Calculated properties

pristine (010) facet of Pnma NiSi (smallest lattice constant b), surface Ni atom (bonded to H and 5 Si, and to Si of the adsorbate; 0.2 Å above the adsorbate-free surface's top heavy atom) beside intact adsorbed SiH2(NEt2)2, 0.44 nm⁻² coverage by r²SCAN ΔSCF on r²SCAN+rVV10 geometries (remark: its lab check passed, but had no case like this; the thin slab distorts; the surface is metastable, as it has a lower form) -> Ni 2p3/2 binding energy shift relative to the substrate peak -0.54 eV, initial-state component of the Ni 2p3/2 binding energy shift with respect to the substrate line -0.34 eV, Ni 2p3/2 XPS shift due to final-state effects, measured from the substrate's own peak -0.20 eV